{"compound": "Re3 Sc2 V1", "space_group": "R3̄m, no. 166", "method": "r²SCAN", "calculated E_g [eV]": 0.00}
{"compound": "O9 Sr3 Ta2 Zn1", "space_group": "P3̄m1, no. 164", "method": "r²SCAN", "calculated E_g [eV]": 3.89}
{"compound": "Ca8Zn4Ge5Si3O28", "space_group": "P1", "method": "HSE06", "calculated E_g [eV]": 5.34}
{"compound": "In1 N4 P1 Zn2", "space_group": "Pmn2₁, no. 31", "method": "HSE06", "calculated E_g [eV]": 2.85}
{"compound": "O6 Te1 W1", "space_group": "P2₁/c, no. 14", "method": "HSE06", "calculated E_g [eV]": 3.41}
{"compound": "In2 K3 Te4", "space_group": "P1, no. 1", "method": "HSE06", "calculated E_g [eV]": 1.73}
{"compound": "La4 O13 Si3 Sr1", "space_group": "P3̄, no. 147", "method": "HSE06", "calculated E_g [eV]": 6.47}
{"compound": "Ir1 O6 Sr3", "space_group": "P2₁/c, no. 14", "method": "HSE06", "calculated E_g [eV]": 1.96}
{"compound": "Ga2 O7 Si2", "space_group": "C2/c, no. 15", "method": "r²SCAN", "calculated E_g [eV]": 4.70}
{"compound": "Mo1 Rb2 S4", "space_group": "Pnma, no. 62", "method": "r²SCANh", "calculated E_g [eV]": 2.38}
{"compound": "Cs2 Hg3 Se4", "space_group": "Ibam, no. 72", "lab value": "band gap 2.1 eV", "method": "G0W0 with spin-orbit coupling", "calculated E_g [eV]": 2.61}
{"compound": "Al1 Bi11 In20 Se48", "space_group": "F222, no. 22", "method": "HSEsol", "calculated E_g [eV]": 1.58}
{"compound": "Ge2 Hf2 Nb1", "space_group": "P4/mbm, no. 127", "method": "r²SCAN+rVV10", "calculated E_g [eV]": 0.00}
{"compound": "La2 O7 Sn2", "space_group": "Fd3̄m, no. 227", "lab value": "band gap 4.3 eV (pyrochlore)", "method": "DD-RSH-CAM with spin-orbit coupling", "calculated E_g [eV]": 5.53}
{"compound": "Ba17Ca9SnO27", "space_group": "P3m1", "method": "PBE0", "calculated E_g [eV]": 3.48}
{"compound": "Be1 O3 Zn2", "space_group": "Cmc2₁, no. 36", "method": "DD-r²SCANH with spin-orbit coupling", "calculated E_g [eV]": 5.25}
{"compound": "Mn8Si", "space_group": "Fmm2", "method": "r²SCAN", "calculated E_g [eV]": 0.00}
{"compound": "NiSbSe", "space_group": "P213", "method": "HSE06", "calculated E_g [eV]": 0.00}
{"compound": "Bi3 In1 O6", "space_group": "R3̄, no. 148", "method": "HSE06", "calculated E_g [eV]": 3.38}
{"compound": "Al7 Ir1 O48 Y24", "space_group": "P1, no. 1", "method": "HSE06", "calculated E_g [eV]": 2.30}
{"compound": "As1 La1 Ni1", "space_group": "P6₃/mmc, no. 194", "method": "HSE06 with spin-orbit coupling", "calculated E_g [eV]": 0.00}
{"compound": "C7 F8 N8 S8 Sn9", "space_group": "Cm, no. 8", "system": "nonmagnetic calculation", "method": "HSE06+D3", "calculated E_g [eV]": 3.06}
{"compound": "B1 Ca8 F48 Pt6 Sb1", "space_group": "R3̄, no. 148", "system": "nonmagnetic calculation", "method": "r²SCAN0", "calculated E_g [eV]": 6.28}
{"compound": "Ga6 O13 Sr4", "space_group": "Iba2, no. 45", "method": "HSE06", "calculated E_g [eV]": 3.35}